Calculated properties

Formula	Symmetry	Theory	Formation energy [eV per atom]
Ba3ClH5	R3m	r²SCAN+rVV10	-1.02